Computed values

Task: estimate the rev-vdW-DF2//r2SCAN+rVV10 result for bis(ethylcyclopentadienyl)ruthenium adsorbed on a full inhibitor layer of 2,2,6,6-tetramethyl-3,5-heptanedione (enol) (bound by Hthd → C11H19O2* + ½ H2; 1.9 per nm²), less one molecule per cell, on clean Ru(0001) surface (1.57 nm² surface unit cell) (remark: not checked against measurements; the inhibitors move aside, over an unknown barrier).
Answer: molecular adsorption energy (negative if bound) -0.94 eV

Q: What does rev-vdW-DF2//r2SCAN+rVV10 give for (1,3-cyclohexadiene)(p-cymene)ruthenium adsorbed on methylated amorphous SiO2 (a model of SiOCH), with 2.8 Si-CH3 and 1.4 OH per nm² (1.45 nm² cell) (remark: not checked against measurements; one patch of a glass that a learned potential made; the slab may have a lower form)?
A: The molecular adsorption energy (negative if bound) is -0.79 eV.

Q: What does rev-vdW-DF2//r2SCAN+rVV10 give for dichlorobis(cyclopentadienyl)hafnium adsorbed on a full inhibitor layer of aniline (bound by aniline → C6H6N* + ½ H2; 2.0 per nm²), less one molecule per cell, on clean W(110) surface (1.48 nm² surface unit cell) (remark: not checked against measurements)?
A: The molecular adsorption energy (negative if bound) is -1.38 eV.

Q: What does rev-vdW-DF2//r2SCAN+rVV10 give for Hf(NO3)4 adsorbed on amorphous Si3N4 with 4.3 NH2 and 4.3 NH per 100 Å² of surface (1.16 nm² surface unit cell) (remark: not checked against measurements; one patch of a glass that a learned potential made; the slab has a lower form)?
A: The molecular adsorption energy (negative if bound) is -1.59 eV.

Q: What does optB88-vdW//r2SCAN+rVV10 give for bis(cyclopentadienyl)dihydridomolybdenum adsorbed on a full inhibitor layer of acetic acid (bound by AcOH + OH* → C2H3O2* + H2O; 5.4 per nm²), less one molecule per cell, on amorphous Al2O3 with 7.2 OH per nm² (1.11 nm² cell) (remark: not checked against measurements; one patch of a glass that a learned potential made; the reference layer relaxed to a lower form; the slab has a lower form)?
A: The molecular adsorption energy (negative if bound) is -0.98 eV.

Task: estimate the rev-vdW-DF2//r2SCAN+rVV10 result for RuO4 adsorbed on a full inhibitor layer of acetic acid (bound by AcOH → C2H3O2* + ½ H2; 6.7 per nm²), less one molecule per cell, on clean Cu(111) surface (1.48 nm² surface unit cell) (remark: not checked against measurements; the inhibitors move aside, over an unknown barrier).
Answer: molecular adsorption energy (negative if bound) -1.55 eV